DFT results

## tetragonal potassium uranium sulfide KUS₃ (space group I4/mcm, tetragonal)
r2SCAN with independent particles and HSE06's gap, where absorption reaches 1 per μm results
remark: by direct transitions alone, 0.06 eV above the indirect gap
photon energy at which absorption reaches 1 per μm: 1.69 eV